DFT results

At the HSEsol level, a (110) slab of MnCo<sub>3</sub>Al<sub>4</sub> [P4/mmm] (film thickness 4.0 Å) (remark: doubtful) shows a spin polarisation near the Fermi level of 0.13 %.
At the PBEsol level, a Mo atom occupying a Sn lattice site (MoSn) in rutile SnO<sub>2</sub> (1 of 8 replaced) shows a substitution energy of 0.08 eV.
At the optB88-vdW level, a (100) slab of Y<sub>2</sub>IrGe [P2<sub>1</sub>/m] (film thickness 10.7 Å) shows a density of states within about 0.2 eV of the Fermi level of 0.825 states/eV per atom.
According to HSE06, ordered MoSe<sub>1.25</sub>Te<sub>0.75</sub> [Pm] has a calculated widest gap near the Fermi level of 1.199 eV and a calculated gap between filled and empty levels of 1.199 eV.